DFT results

rev-vdW-DF2 run on monoclinic SbNbSe4 [C2/m, No. 12] finished: ΔHf = -0.49 eV atom⁻¹
r²SCAN run on orthorhombic CoNi5Zn6 [Cmmm, No. 65], (010) face, 11.6 Å film finished: DOS within ~0.2 eV of EF = 0.455 states/eV per atom